DFT results

compound & space group & theory & volume [Å3/atom] \\
\hline
MnAl2B6 & R-3m & r²SCAN & 8 \\